{"compound": "AgMnSeF₂", "space_group": "P4/mmm", "method": "r2SCAN", "L* (CIELAB colour)": 50, "redness (a*)": 50, "CIELAB yellow-blue coordinate b*": 25, "chroma C*": 56}
{"compound": "LiCdIn₂Cl₅", "space_group": "Cmc2₁", "method": "r2SCAN+rVV10", "DOS-weighted average of E − E_VBM over occupied Cl 3p states [eV]": -3.27}